Calculated properties

Crystal & Theory & Remark & Highest energy on the proposed pathway, relative to the vapor-phase reactant [eV] \\
\hline
surface step BH$_2$OC(CF$_3$)(CHC(CF$_3$)(O))* → BHOC(CF$_3$)(CHC(CF$_3$)(O))* + H* on the Ir(111) surface & optB88-vdW//rev-vdW-DF2 & the same calculation in rev-vdW-DF2 missed its lab check; the path may not begin at the reactant's pose; no saddle was found on the path & -2.15 \\